Computed values

At the LDA level, a sheet of CaAsTe3 (R-3) (1 layer) shows an electron affinity (EA) of 5.08 eV.

According to HSE06, the Al1 In2 P1 Sb2 (010) surface (No. 44) (8.8 Å thick film) has an ionization potential of 4.92 eV.

According to PBEsol, a substitutional ruthenium impurity at the iridium site (Ru_Ir) in pyrite-type iridium(IV) sulfide (1/8 substitution) has a unit-cell parameter a of 5.666 Å, a doped-site bond distance d_avg, averaged over the 6 nearest neighbours of 2.321 Å and a relative change in mean atomic volume of -0.682 %.

According to PBE, Al2 As1 Ga2 N2 P1 (No. 3) has a calculated density of 4.239 g/cm3, a mean nearest-neighbor separation of 2.101 Å, a unit-cell parameter a of 5.043 Å, a lattice parameter b of 5.026 Å, a lattice parameter c of 5.060 Å and a β (conventional cell) of 90.17 deg.